1. RbErO2(10-14)/TiO2(101) [I41/amd] interface: r²SCAN+rVV10 with HSE06 band edges (remark: 4f levels left out) valence band offset E_v(RbErO2) − E_v(TiO2) 1.72 eV, conduction band offset E_c(RbErO2) − E_c(TiO2) 3.22 eV
2. film of Pt(100) on 6H SiC(10-10): r²SCAN+rVV10 (remark: this method failed a lab check: work of separation) work of separation W_sep 4.40 J/m2